First-principles data

DFT (PBEsol) gives KAlSe2 (I4/mcm) (-2.4% biaxial strain in the (001) plane) (remark: doubtful) an electron effective mass of 0.22 m0.

r2SCAN+D3(BJ) predicts that ZrMo2O8 (#164) (+2% uniaxial strain along [1-100], other dimensions held) has an electron effective mass of 0.86 m0.

DFT (r2SCAN) gives CdHgZn2Te4 (Pm) an electron effective mass of 0.08 m0.

rMGGAC predicts that BeHg3S4 (#215) (at 2 GPa) has an electron effective mass of 0.18 m0.

hybrid DFT (HSE06) gives monoclinic Cu2SiS3 (#9) an electron effective mass of 0.28 m0.

DFT (PBEsol) predicts that ScAg2GaS4 (#1) has an electron effective mass of 0.33 m0.

hybrid DFT (HSE06) predicts that Sr2BiTaO6 (#225) (on the lattice of Ba2BiTaO6) has an electron effective mass of 0.56 m0.

hybrid DFT (HSE06) gives Ga5PAs2Sb2 (#119) an electron effective mass of 0.06 m0.

DFT (r2SCAN) predicts that ordered Mg0.5Hg0.5S (#26) has an electron effective mass of 0.20 m0.

rev-vdW-DF2 predicts that Ga5Al3Se7S (#156) (at 1.5 GPa) (remark: doubtful) has an electron effective mass of 0.19 m0.

mBJ predicts that SrMgO4 (#5) (+1.5% biaxial strain in the (100) plane) (remark: doubtful) has an electron effective mass of 2.03 m0.

DFT (LDA) gives SrCd2Cl6 (#12) an electron effective mass of 0.40 m0.

SCAN gives CsKH2I4 (#97) an electron effective mass of 0.72 m0.

r2SCAN+D3(BJ) predicts that ICl3 (#2) (remark: doubtful) has an electron effective mass of 0.61 m0.

DFT (r2SCAN) predicts that NaAgC2 (P42/mmc) has an electron effective mass of 0.31 m0.

TM gives Sr3Ga3Ge2TaO14 (P321) (+2% biaxial strain in the (0001) plane) an electron effective mass of 0.40 m0.

DFT (LDA) gives Pb2MgSe3 (#71) (+3% biaxial strain in the (001) plane, other dimensions held) (remark: doubtful) an electron effective mass of 0.18 m0.

r2SCAN+D3(BJ) gives rhombohedral S an electron effective mass of 0.97 m0.

TPSS predicts that PbZrS3 (Pm-3m) (remark: doubtful) has an electron effective mass of 0.26 m0.

hybrid DFT (HSE06) predicts that MgGeP2 (#122) (+2% biaxial strain in the (001) plane) has an electron effective mass of 0.35 m0.

DFT (PBEsol) predicts that Cd7BeS6Se2 (P3m1) has an electron effective mass of 0.12 m0.

DFT (PBEsol) gives Al4B2N4AsP (#8) an electron effective mass of 0.31 m0.

r2SCAN+D3(BJ) predicts that β-tetrathiafulvalene (C6H4S4) (at 0.5 GPa) (remark: doubtful) has an electron effective mass of 2.70 m0.

optB88-vdW gives GaI2 (Cm) an electron effective mass of 0.93 m0.